{"compound": "(101) surface of α-cristobalite SiO2 with 4.9 Q³ silanols/nm²", "system": "band of the Si-O stretch of OH bonded to Hf and Si (one mode per cell) at the reacting site before the step O-HfCl3* + H2O → O-HfCl2(OH)* + HCl (earlier: HfCl4 binds at O-H and loses Cl as HCl), computational cell 1.6 nm² in area", "method": "GGA-PBEsol", "remark": "not checked against measurements; less sure, as it couples to atoms that were held", "per-cell infrared absorption intensity for light polarized normal to the surface [km/mol]": 28}